Calculated properties

orthorhombic SnHfTe3 (#70) / r²SCAN / calculated band gap 0.9 eV
ScAl7N8 (Cm) / DD-r²SCANH / calculated band gap 6.2 eV